Calculated properties

According to r2SCAN with HSE06's shift, amorphous Ge30Sb33Se37 (remark: a learned potential made the glass; this method failed a lab check: Tauc gap, between like materials) has a computed Tauc gap of 0.427 eV.

At the r2SCAN+D3 level, amorphous Ga11.5As24Se64.5 (remark: a learned potential made the glass) shows a formation energy of -0.172 eV/atom.

According to r2SCAN+rVV10, amorphous Hf0.5Y0.5O0.968N0.521 (remark: a learned potential made the glass) has a density of 7.451 g/cm³, a Young's modulus of 129 GPa, a mean coordination of the cations of 5.88, a mean bond length of 2.227 Å and a formation energy of -3.02 eV/atom.

According to r2SCAN+rVV10, amorphous 79ZrO2·13.3ZnO·2.6Nb2O5·5.1TeO2 (remark: a learned potential made the glass) has a density of 5.431 g/cm³, a Young's modulus of 115 GPa, a mean coordination of the cations of 6.04, a mean bond length of 2.105 Å and a formation energy of -3.27 eV/atom.

According to r2SCAN meta-GGA, amorphous Al74La19Zr7 oxynitride with 38% N (remark: a learned potential made the glass) has a static dielectric constant of 14.8.

According to r2SCAN+rVV10, amorphous Nb55Ba45 oxide (remark: a learned potential made the glass) has a density of 5.050 g/cm³, a Young's modulus of 51.5 GPa, a mean coordination of the cations of 6.55, a mean bond length of 2.416 Å and a formation energy of -3.12 eV/atom.

According to r2SCAN with HSE06's shift, amorphous Si60O7H33 (1.896 g/cc) (remark: a learned potential made the glass; this method failed a lab check: refractive index) has a refractive index at 633 nm of 3.024.

At the r2SCAN with HSE06's shift level, amorphous Si81Ba19 oxide (remark: a learned potential made the glass) shows a computed Tauc gap of 6.48 eV and a refractive index at 633 nm of 1.538.